## alpha-quartz silica, S_{O}-Ga_{Si}, charge 0, spin 1/2, about C1 symmetry, nucleus: S with 1 Si at 2.12 Å and 1 Ga at 2.34 Å, part of the defect and with the most spin
r2SCAN on HSE06 geometries results
remark: the isotropic part lacks core polarization
isotropic ³³S hyperfine coupling a: 50.9 MHz
axial ³³S hyperfine coupling b (A∥ = a + 2b): 78.5 MHz

## monoclinic HfO2 (P21/c), Nb on Hf's site next to S on O's site, charge -1, spin 1, on the O site with 3 Hf at a mean 2.08 Å, about C1 symmetry, nucleus: S with 1 Nb at 2.34 Å, 3 Hf at 2.37 to 3.06 Å and 1 O at 2.69 Å, part of the defect, 2.34 Å from the atom with the most spin
r2SCAN on HSE06 geometries results
remark: the isotropic part lacks core polarization
isotropic ³³S hyperfine coupling a: -4.25 MHz
axial ³³S hyperfine coupling b (A∥ = a + 2b): -0.65 MHz

## wurtzite aluminum nitride, S_{N}, charge 0, spin 1/2, about Cs symmetry, nucleus: S with 4 Al at 2.21 to 2.31 Å, part of the defect, 2.31 Å from the atom with the most spin
hybrid DFT (HSE06) results
remark: the isotropic part lacks core polarization
isotropic ³³S hyperfine coupling a: -0.59 MHz
axial ³³S hyperfine coupling b (A∥ = a + 2b): 0.09 MHz

## zincblende SiGe, S_{Si}, an ordered alloy, charge +1, spin 1/2, about Td symmetry, nucleus: S with 4 Ge at 2.51 Å, part of the defect, 2.51 Å from the atom with the most spin
hybrid DFT (HSE06) results
remark: the isotropic part lacks core polarization
isotropic ³³S hyperfine coupling a: 374 MHz
axial ³³S hyperfine coupling b (A∥ = a + 2b): 0.00 MHz

## cubic diamond (carbon), S_{C}-S_{C}, charge -1, spin 1/2, about Cs symmetry, nucleus: S with 5 C at 1.79 to 1.92 Å and 1 S at 2.35 Å, part of the defect, 2.35 Å from the atom with the most spin
PBEsol on HSE06 geometries results
remark: the isotropic part lacks core polarization
isotropic ³³S hyperfine coupling a: 95.2 MHz
axial ³³S hyperfine coupling b (A∥ = a + 2b): 2.73 MHz

## β-Ga2O3 (C2/m), Fe on Ga's site next to S on O's site, charge 0, spin 5/2, on the O site with 3 Ga at a mean 1.91 Å and the Ga site with 6 O at a mean 2.00 Å, about C1 symmetry, nucleus: S with 2 Ga at 2.18 to 2.28 Å and 1 Fe at 2.31 Å, part of the defect, 2.31 Å from the atom with the most spin
PBEsol on HSE06 geometries results
remark: the isotropic part lacks core polarization
isotropic ³³S hyperfine coupling a: 6.53 MHz
axial ³³S hyperfine coupling b (A∥ = a + 2b): 2.37 MHz

## wurtzite GaN (P63mc), Ca on Ga's site next to S on N's site, charge +1, spin 1/2, about Cs symmetry, nucleus: S with 3 Ga at 2.23 to 2.24 Å and 1 Ca at 2.53 Å, part of the defect, 3.55 Å from the atom with the most spin
r2SCAN on HSE06 geometries results
remark: the isotropic part lacks core polarization
isotropic ³³S hyperfine coupling a: -0.23 MHz
axial ³³S hyperfine coupling b (A∥ = a + 2b): 0.74 MHz

## 4H-silicon carbide, S_{C}-B_{C}, 4H polytype, charge 0, spin 1/2, on the hexagonal site of C and the quasi-cubic site of C, about C1 symmetry, nucleus: S with 4 Si at 2.16 to 2.28 Å, part of the defect, 2.28 Å from the atom with the most spin
r2SCAN on HSE06 geometries results
remark: probably depends on the cell's size; the isotropic part lacks core polarization
isotropic ³³S hyperfine coupling a: 47.9 MHz
axial ³³S hyperfine coupling b (A∥ = a + 2b): 1.64 MHz